According to r2SCAN meta-GGA, Ta3VW2N6 in Pmm2 (+3% biaxial strain in the (001) plane, other dimensions held) has a density of electronic states g(E) within roughly 0.4 eV on either side of the Fermi level of 0.368 states/eV per atom, an energy difference ΔE with respect to the unstrained lattice of 49.02 meV/atom and an average in-plane normal stress (+ tensile, − compressive) of 23.88 GPa.

At the DFT (PBEsol) level, VW7N8 in P3m1 shows a density of electronic states g(E) within roughly 0.4 eV on either side of the Fermi level of 0.422 states/eV per atom.

According to WC, CrTaN2 in P4/mmm (spin polarization neglected) has a density of electronic states g(E) within roughly 0.4 eV on either side of the Fermi level of 1.017 states/eV per atom.

According to r2SCAN meta-GGA, Pt2NiAg2Cu7 in Pmm2 (-1% biaxial strain parallel to (001)) has a density of electronic states g(E) within roughly 0.4 eV on either side of the Fermi level of 0.426 states/eV per atom.

According to DFT-LDA, Ta3NbC4 in Fmmm has a density of electronic states g(E) within roughly 0.4 eV on either side of the Fermi level of 0.322 states/eV per atom.

According to DFT (PBEsol), In2Ga3AlP6 in Cm (at p = 3 GPa) (remark: doubtful: the average over energy may be far from the value at the Fermi level itself, and can even change the other way) has a density of electronic states g(E) within roughly 0.4 eV on either side of the Fermi level of 0.286 states/eV per atom.

According to r²SCAN+rVV10, Pb2SnNb3O9 in P-3m1 has a density of electronic states g(E) within roughly 0.4 eV on either side of the Fermi level of 0.357 states/eV per atom.

At the BLYP level, Nb2MoVO8 in Pm (+1% [100] uniaxial strain) shows a density of electronic states g(E) within roughly 0.4 eV on either side of the Fermi level of 0.518 states/eV per atom, a near-E_F spin polarization of 18.89 % and a largest on-site spin moment of 1.133 μB.

According to DFT (PBE), HfTaO4 in I4_1/a (remark: doubtful) has a density of electronic states g(E) within roughly 0.4 eV on either side of the Fermi level of 0.594 states/eV per atom.

At the PBE+D3(BJ) level, MoReS2Se2 in P3m1 shows a density of electronic states g(E) within roughly 0.4 eV on either side of the Fermi level of 0.455 states/eV per atom, a near-E_F spin polarization of 7.93 % and a largest on-site spin moment of 0.348 μB.

At the DFT (PBE) level, Sn2SSe3 in P-3m1 (remark: doubtful) shows a density of electronic states g(E) within roughly 0.4 eV on either side of the Fermi level of 0.390 states/eV per atom.

At the DFT (PBE) level, TiV2MoN4 in P3m1 (P3m1-ordered, unlike-pair fraction 4%) shows a density of electronic states g(E) within roughly 0.4 eV on either side of the Fermi level of 0.431 states/eV per atom.